## AuCuSn2 (P3m1), -1.2% biaxial strain in the (0001) plane
PBEsol results
mean density of states in a window of roughly ±0.4 eV centred on EF: 0.326 states/eV per atom
strain-induced change in total energy: 3.647 meV atom⁻¹
average of the two in-plane principal stresses (tension taken as positive): -2.147 GPa

## hexagonal Laves phase HfFe2
PBE results
remark: doubtful
mean density of states in a window of roughly ±0.4 eV centred on EF: 0.869 states/eV per atom

## ZrNi6Si6 (P6/mmm), +1.5% uniaxial strain along [0001]
r2SCAN results
mean density of states in a window of roughly ±0.4 eV centred on EF: 0.557 states/eV per atom
strain-induced change in total energy: 3.414 meV atom⁻¹
tension-positive uniaxial stress: 5.889 GPa

## AuInSnO4 (Pmc21)
PBE results
remark: doubtful
mean density of states in a window of roughly ±0.4 eV centred on EF: 0.085 states/eV per atom

## MoCrGe2S2 (P2/m), +1.5% biaxial strain in the (001) plane
PBEsol results
mean density of states in a window of roughly ±0.4 eV centred on EF: 0.610 states/eV per atom
largest local magnetic moment (spin contribution): 1.350 μB
strain-induced change in total energy: 2.757 meV atom⁻¹
average of the two in-plane principal stresses (tension taken as positive): 1.674 GPa

## HfTi2VO8 (Cmmm)
PBEsol results
remark: doubtful: the average over energy may be far from the value at the Fermi level itself, and can even change the other way
mean density of states in a window of roughly ±0.4 eV centred on EF: 0.269 states/eV per atom
DOS spin polarization near EF: 92.51 %

## Nb3ReS4Se4 (P3m1), +1% biaxial strain in the (0001) plane
PBE+D3(BJ) results
mean density of states in a window of roughly ±0.4 eV centred on EF: 0.663 states/eV per atom
strain-induced change in total energy: 2.202 meV atom⁻¹
average of the two in-plane principal stresses (tension taken as positive): 2.057 GPa

## ReTe2 (Pa-3)
LDA results
remark: doubtful
mean density of states in a window of roughly ±0.4 eV centred on EF: 0.975 states/eV per atom

## TaSi5C6 (P3m1)
RPBE results
mean density of states in a window of roughly ±0.4 eV centred on EF: 0.179 states/eV per atom

## CrTaN2 (P4/mmm), spins alternating (100) planes
WC results
mean density of states in a window of roughly ±0.4 eV centred on EF: 0.560 states/eV per atom
largest local magnetic moment (spin contribution): 2.218 μB

## NdGa3 (Pm-3m), -1.6% biaxial strain in the (001) plane
PBEsol results
mean density of states in a window of roughly ±0.4 eV centred on EF: 1.592 states/eV per atom
strain-induced change in total energy: 4.878 meV atom⁻¹
average of the two in-plane principal stresses (tension taken as positive): -2.704 GPa

## HfTiV4H8 (I-4), at 8 GPa
PBE results
mean density of states in a window of roughly ±0.4 eV centred on EF: 0.497 states/eV per atom

## HfZr5N6 (Pmmm), +5.4% shear strain between [010] and [100]
PBEsol results
mean density of states in a window of roughly ±0.4 eV centred on EF: 0.310 states/eV per atom
strain-induced change in total energy: 13.70 meV atom⁻¹
shear stress: 6.779 GPa

## MnFe2Pd4Pt5 (Pmm2), on the lattice of MnFe2Pd4Ni5
LDA results
mean density of states in a window of roughly ±0.4 eV centred on EF: 0.944 states/eV per atom
DOS spin polarization near EF: -18.33 %
largest local magnetic moment (spin contribution): 3.546 μB

## PtCoNi2Si8 (Cm)
AM05 results
mean density of states in a window of roughly ±0.4 eV centred on EF: 0.196 states/eV per atom

## NbPt3SSe7 (Pm)
optB88-vdW results
mean density of states in a window of roughly ±0.4 eV centred on EF: 0.361 states/eV per atom